First-principles data

| Crystal | Space group | Case | lab value | Method | Remark | Result |
|---|---|---|---|---|---|---|
| ordered Ga0.5Al0.5N | P3m1, #156 | - | - | r2SCAN meta-GGA | - | mean phonon frequency ⟨ω⟩ for Ga atoms 247 cm-1; mean phonon frequency ⟨ω⟩ for Al atoms 429 cm-1; mean phonon frequency ⟨ω⟩ for N atoms 612 cm-1 |
| CuMnO3F | Imma, #74 | - | - | r²SCAN+U | has imaginary modes; may be too low, without LO-TO splitting | highest lattice vibrational frequency 746 cm-1 |
| MgZn2TeO6 | C2/c, #15 | for T = 300 K | - | r2SCAN meta-GGA | - | lattice thermal conductivity (κ_l) along [100] 9.7 W/m-K; lattice thermal conductivity along [010] 12 W/m-K; lattice thermal conductivity along [001] 14 W/m-K |
| CuMg2AlSe4 | I-42m, #121 | for T = 300 K | - | r2SCAN meta-GGA | - | cubic anharmonic force as a percentage of the harmonic force at classical thermal displacements 21; percentage contribution of four-phonon processes to the scattering of heat-carrying phonons 17; percentage of lattice thermal conductivity from wave-like tunnelling 2 |
| CaMoO4 | I41/amd, #141 | - | CaMoO4 (phase not stated): density = 4255 kg/m³ (single crystal, tetragonal 4/m) | r2SCAN meta-GGA | - | energy above the convex hull 43 meV/atom; cohesive energy (E_coh) 5.89 eV per atom; crystallographic density D_x 3.72 g/cm^3 |
| PbPdO2 | Imma, #74 | electrons as charge carriers | - | HSE06 with spin–orbit coupling | - | S at carrier concentration 1e+18 cm⁻³ and T = 900 K -591 μV/K; S at carrier concentration 1e+19 cm⁻³ and T = 900 K -500 μV/K; S at carrier concentration 1e+20 cm⁻³ and T = 900 K -306 μV/K; S at carrier concentration 1e+21 cm⁻³ and T = 900 K -130 μV/K |
| Mo2CoB2 | Immm | - | - | r2SCAN meta-GGA | - | rms vibrational amplitude of Mo in the a direction at 298 K 0.047 angstrom; rms vibrational amplitude of Mo in the b direction at 298 K 0.047 angstrom; Mo c-axis RMS displacement at 298 K 0.045 angstrom; rms vibrational amplitude of Co in the a direction at 298 K 0.059 angstrom; rms vibrational amplitude of Co in the b direction at 298 K 0.048 angstrom; Co c-axis RMS displacement at 298 K 0.052 angstrom |
| BaZrTeO6 | P-31c, #163 | hole transport | - | r²SCAN with spin–orbit coupling | - | S at carrier concentration 1e+18 cm⁻³ and T = 900 K 813 μV/K; S at carrier concentration 1e+19 cm⁻³ and T = 900 K 615 μV/K; S at carrier concentration 1e+20 cm⁻³ and T = 900 K 416 μV/K; S at carrier concentration 1e+21 cm⁻³ and T = 900 K 220 μV/K |
| Sr2CrPaS6 | P21/c, #14 | for T = 300 K | - | r2SCAN meta-GGA | - | cubic anharmonic force as a percentage of the harmonic force at classical thermal displacements 17; percentage contribution of four-phonon processes to the scattering of heat-carrying phonons 7; percentage of lattice thermal conductivity from wave-like tunnelling 8 |
| CaBi3O6 | R-3, #148 | electrons as charge carriers | - | HSE06 with spin–orbit coupling | - | S at carrier concentration 1e+18 cm⁻³ and T = 900 K 19 μV/K; S at carrier concentration 1e+19 cm⁻³ and T = 900 K 19 μV/K; S at carrier concentration 1e+20 cm⁻³ and T = 900 K 20 μV/K; S at carrier concentration 1e+21 cm⁻³ and T = 900 K 33 μV/K |
| GaAlS3 | Cmc21, #36 | for T = 300 K | - | r²SCAN+rVV10 | - | κ-weighted median phonon group velocity for transport along the least conductive direction 1.9 km/s; median lifetime of phonons carrying heat along the worst-conducting direction 68 ps |
| melilite-type Ba2ZnGe2OS6 | - | - | - | r2SCAN meta-GGA | - | orientation-averaged linear expansion coefficient α(300 K) 10.6 10⁻⁶/K; mean CLTE, 300 K to 1000 K 11.3 10⁻⁶/K; mean linear CTE at 300 K (full QHA) 11.1 10⁻⁶/K; mode-averaged Grüneisen parameter ⟨γ⟩ at T = 300 K 0.98; thermal pressure slope α_V·K_T at 300 K 1.4 MPa/K; ΔV_ZP/V_static 0.48 % of volume |
| Sc3SnB | Pm-3m, #221 | hole transport | - | r²SCAN with spin–orbit coupling | The undoped crystal's own electrons and holes change the coefficient by 10 μV/K or more up to 10²¹ per cm³ at 300 K, up to 10²¹ at 600 K and up to 10²¹ at 900 K, and the second set's often at heavier doping and lower temperature too. Those values hang on the overlap, and on giving electrons and holes the same relaxation time. r2SCAN can close a real gap. HSE06 gives these bands no gap | S at carrier concentration 1e+18 cm⁻³ and T = 600 K 37 μV/K; S at carrier concentration 1e+19 cm⁻³ and T = 600 K 37 μV/K; S at carrier concentration 1e+20 cm⁻³ and T = 600 K 39 μV/K; S at carrier concentration 1e+21 cm⁻³ and T = 600 K 47 μV/K |
| YMgTl | P-62m | electrons | - | r²SCAN with spin–orbit coupling | The undoped crystal's own electrons and holes change the coefficient by 10 μV/K or more up to 10²⁰ per cm³ at 300 K, up to 10²¹ at 600 K and up to 10²¹ at 900 K, and the second set's often at heavier doping and lower temperature too. Those values hang on the overlap, and on giving electrons and holes the same relaxation time. r2SCAN can close a real gap. HSE06 gives these bands no gap | S at carrier concentration 1e+18 cm⁻³ and T = 900 K -27 μV/K; S at carrier concentration 1e+19 cm⁻³ and T = 900 K -27 μV/K; S at carrier concentration 1e+20 cm⁻³ and T = 900 K -36 μV/K; S at carrier concentration 1e+21 cm⁻³ and T = 900 K -71 μV/K |
| Hg4TeSe2S | I-42m, #121 | electrons as charge carriers | - | r²SCAN with spin–orbit coupling | The undoped crystal's own electrons and holes change the coefficient by 10 μV/K or more up to 10¹⁸ per cm³ at 300 K, up to 10¹⁹ at 600 K and up to 10¹⁹ at 900 K, and the second set's often at heavier doping and lower temperature too. Those values hang on the gap, and on giving electrons and holes the same relaxation time. r2SCAN usually makes a gap too narrow. HSE06 gives these bands a gap of 0.03 eV | S at carrier concentration 1e+18 cm⁻³ and T = 300 K -75 μV/K; S at carrier concentration 1e+19 cm⁻³ and T = 300 K -71 μV/K; S at carrier concentration 1e+20 cm⁻³ and T = 300 K -22 μV/K |
| Y2CuInS4 | Cmcm, #63 | electrons as charge carriers | - | HSE06 with spin–orbit coupling | - | S at carrier concentration 1e+18 cm⁻³ and T = 900 K -640 μV/K; S at carrier concentration 1e+19 cm⁻³ and T = 900 K -442 μV/K; S at carrier concentration 1e+20 cm⁻³ and T = 900 K -248 μV/K; S at carrier concentration 1e+21 cm⁻³ and T = 900 K -72 μV/K |
| CaAu2F12 | C2, #5 | - | - | r²SCAN+rVV10 and r²SCAN | - | elastic constant C46 -3.1 GPa |
| BiIn2S4 | P4/nnc | at 600 K | - | r²SCAN+rVV10 | - | lattice thermal conductivity (κ_l) along [100] 0.95 W/m-K; lattice thermal conductivity along [010] 0.95 W/m-K; lattice thermal conductivity along [001] 1.5 W/m-K |
| ThReB4 | Cmmm | - | - | HSE06 with spin–orbit coupling | - | Seebeck coefficient S_c of the undoped material at 300 K -5 μV/K; Seebeck coefficient S_c of the undoped material at 600 K -10 μV/K; Seebeck coefficient S_c of the undoped material at 900 K -15 μV/K |
| TaVO5 | P4/n, #85 | - | - | r2SCAN meta-GGA | - | optical dielectric constant 4.97; ionic dielectric constant 17.7; optical refractive index 2.23; birefringence Δn 0.237; sub-bandgap reflectance 0.145; electronic contribution to the polarizability 12.4 Å³ per formula unit |
| BiCuO2 | P21/m, #11 | - | - | r²SCAN with spin–orbit coupling | The undoped crystal's own electrons and holes change the coefficient by 10 μV/K or more up to 10¹⁹ per cm³ at 900 K, and the second set's often at heavier doping and lower temperature too. Those values, of which some even have their sign reversed, hang on the gap, and on giving electrons and holes the same relaxation time. r2SCAN usually makes a gap too narrow. HSE06 gives these bands a gap of 1.75 eV | S_undoped(600 K) with DOS scattering -788 μV/K; S_undoped(900 K) with DOS scattering -523 μV/K |
| Y4N2Se2S | C2/m, #12 | - | - | r2SCAN meta-GGA | - | rms vibrational amplitude of Se in the a direction at 298 K 0.082 angstrom; rms vibrational amplitude of Se in the b direction at 298 K 0.077 angstrom; Se c-axis RMS displacement at 298 K 0.089 angstrom; rms vibrational amplitude of S in the a direction at 298 K 0.086 angstrom; rms vibrational amplitude of S in the b direction at 298 K 0.075 angstrom; S c-axis RMS displacement at 298 K 0.075 angstrom |
| Rb3NaTh2S6 | C2/m, #12 | - | - | r²SCAN+rVV10 | - | c_v at 298 K 0.303 kJ/(kg K) |
| LiMnVO4 | Cmcm, #63 | - | - | r²SCAN+U | - | ΔE_f -2.38 eV per atom |